Calculated properties

Calculations on a gain peak (mostly the bend of OH bonded to Si) in the infrared difference spectrum (after less before, reacting groups only, field normal to the surface, 20 cm-1 line width) of the step O-H* + Hf(NMe2)4 → O-Hf(NMe2)3* + HNMe2 on 4H-SiC(0001), with one OH on each top Si atom (1.0 nm² cell) with r²SCAN+rVV10 (remark: not checked against measurements; an idealized termination; the product may have lower forms) yield an infrared intensity gained (per cell, as that of one line of the same height) of 51 km/mol.

Calculations on the etch step (*Si)2(*SiH)SiBr + Br2(g) → (*Si)2SiBr2 + *SiHBr (Br2 breaking the Si-Si dimer bond) on Si(100)(2×1) with two H atoms per dimer (one on each Si) (1.18 nm² surface cell) with transition-state theory on r²SCAN+rVV10 (remark: this method missed its lab check on barriers; a lower path may exist; for an etchant aimed at that atom, though a free one may go elsewhere) yield a log10 of the rate of crossing the barrier in s⁻¹ (from the gas at 1 Torr, per free site, 25 °C) of -0.2, a log10 of the rate of crossing the barrier in s⁻¹ (from the gas at 1 Torr, per free site, 250 °C) of 0.8, a log10 of the rate of crossing the barrier in s⁻¹ (from the gas at 1 Torr, per free site, 600 °C) of 1.5, a log10 of the rate constant of crossing the barrier in s⁻¹ (from the adsorbed state, 25 °C) of 4.6, a log10 of the rate constant of crossing the barrier in s⁻¹ (from the adsorbed state, 250 °C) of 7.9 and a log10 of the rate constant of crossing the barrier in s⁻¹ (from the adsorbed state, 600 °C) of 9.7.

With HSE06 on r²SCAN geometries, we obtain for the recoil ejection of H from the surface of a-Si2N2O bearing 1.7 NH2, 3.4 OH and 3.4 NH per nm² (hydrogen at the very top of the slab, attached through 1 H–N bond, recoiling perpendicularly outward, 0 K, 1.18 nm² cell) (remark: not checked against measurements; a learned potential made the glass) a frozen-atom removal energy (to take neutral H far away with every atom frozen) of 5.11 eV.

With harmonic transition-state theory on rev-vdW-DF2, we obtain for the reaction PH3* → PH2* + H* on Si-terminated hexagonal MoSi2(10-11) (remark: this method missed its lab check on barriers) a log10 of the forward rate constant in s⁻¹ (200 °C) of 9.0, a log10 of the forward rate constant in s⁻¹ (300 °C) of 9.7, a log10 of the forward rate constant in s⁻¹ (400 °C) of 10.2 and a log10 of the reaction probability per collision from the gas (300 °C) of 0.0.

With RPBE//rev-vdW-DF2, we obtain for AlHCl2 adsorbed on the Al-terminated NiAl(100) surface (remark: the same calculation in rev-vdW-DF2 missed its lab check on binding energies) a harmonic free energy of adsorption at 10 Pa (200 °C) of -0.48 eV, a harmonic free energy of adsorption at 10 Pa (300 °C) of -0.23 eV and a harmonic free energy of adsorption at 10 Pa (400 °C) of 0.03 eV.

With HSE06 at r²SCAN's lattice, we obtain for the S-Cu pair (S_O–Cu_Zn) in wurtzite zinc oxide (charge +2, C1 symmetry, local vibrational mode: the highest of 3 found about its light atoms, mainly a stretch of O-S) (remark: its lab check passed, but had no case like this) a harmonic wavenumber of 770 cm-1.

Calculations on gaseous AsBr2 (name: arsenic dibromide) with G0W0@ωB97X-D3(BJ)//ωB97X-D3(BJ) (remark: not checked against measurements) yield a binding energy of occupied level 7 (counted from the highest, with levels of like energy grouped) of 13.4 eV, a binding energy of occupied level 8 (counted from the highest, with levels of like energy grouped) of 18.5 eV, a binding energy of occupied level 9 (counted from the highest, with levels of like energy grouped) of 19.4 eV, a binding energy of occupied level 10 (counted from the highest, with levels of like energy grouped) of 24.3 eV and a binding energy of occupied level 11 (counted from the highest, with levels of like energy grouped) of 25.2 eV.

With PBE0-D3(BJ)/SMD//B3LYP-D4, we obtain for aqueous acid attack by H3O⁺ on cluster-modeled InAs (In(OH)2(H2O)-AsH2) with hydrolytic In-As bond rupture (with 4 extra water molecules treated explicitly, 1 mol L⁻¹ etchant, via hydrolysis) (remark: this method missed its lab check; the metal has fewer neighbors than in many solids, so may react far more easily than its film; the metal may hold too few waters; ωB97M-V's barriers on metals are below measured ones) a Gibbs energy barrier at 25 °C (largest rise from the reactants or any minimum reached first) of 84.9 kJ/mol and a log10 of the Eyring rate per bond in s⁻¹ (25 °C, 1 mol/L of etchant) of -2.1.